1. Zr3V2Ge3 (P63/mcm), neutral Zr interstitial, 32-atom cell: r2SCAN meta-GGA largest atomic shift in the host crystal 2.847 angstrom
2. BaMgAg₂In (I-4m2, No. 119): DFT (PBEsol) (remark: without LO-TO splitting) top zone-centre optical mode 192 1/cm
3. Ba₅Ta₂Nb₂O₁₅ (P3m1, No. 156): DD-PBE0 calculated bandgap 4.56 eV
4. monoclinic NiCo2Se4 (C2/m), (001) surface, 10.5 Å film: TM (remark: doubtful: it includes the strain energy of another functional's geometry) E_surf 1.41 J m⁻²
5. cubic perovskite SrFeO3 (Pm-3m): BLYP (remark: doubtful) average DOS within approximately ±0.4 eV of the Fermi level 0.236 states/eV per atom, spin polarization near the Fermi level -26.14 %
6. Pb₄O₂SBr₂ (C2/m, No. 12): r2SCAN+rVV10 conduction-band effective mass 0.27 m_0
7. IrAsTe (Pca2₁, No. 29): MACE-MPA-0+D3(BJ) (machine-learned potential) G_VRH 80.73 GPa, Young's modulus (Voigt–Reuss–Hill average) 205.9 GPa, ν_VRH 0.276, aggregate compressional wave velocity V_P 4.848 km s⁻¹, v_t (polycrystal) 2.698 km s⁻¹, θ_D from elastic constants 331.2 K
8. Co2NiAl5 (R-3m): DFT (PBEsol) average DOS within approximately ±0.4 eV of the Fermi level 0.823 states/eV per atom, spin polarization near the Fermi level -45.49 %, largest local spin magnetic moment μ_spin 1.247 Bohr magnetons
9. IrCo₂Pt(11-20) surface (R-3m, No. 166), d_slab = 6.6 Å: HSE06 hybrid DFT (remark: doubtful: it includes the strain energy of another functional's geometry) E_surf 2.07 J m⁻²
10. MoCuAl4 (P4/mmm), Co substituting for Cu, 1 in 4: r2SCAN+rVV10 average DOS within approximately ±0.4 eV of the Fermi level 0.517 states/eV per atom
11. BaFeSi₃(100) surface (I4mm, No. 107), d_slab = 8.5 Å: HISS (remark: doubtful: it includes the strain energy of another functional's geometry) E_surf -0.59 J m⁻²
12. CsReF₆ (R-3, No. 148): HSE06 hybrid DFT calculated max. energy gap near E_F 3.344 eV, calculated E_gap (HOMO-LUMO) 1.881 eV, largest local spin magnetic moment μ_spin 1.719 Bohr magnetons